DFT results

## Cd3Mg2Se2Te3 (Cm)
BEEF-vdW results
remark: doubtful
hole mass (harmonic mean over directions): 0.539 m_e